| Compound | Space group | Case | Method | Surface energy [J m-2] |
|---|---|---|---|---|
| C1 Ge3 | P3m1 | (11-20)-oriented surface, 9.0 Å thick film | DFT (PBEsol) | 0.5 |
| naquite (FeSi) | - | (001)-oriented surface, 4.5 Å thick film | MACE-MPA-0 (machine-learned potential) | 2.0 |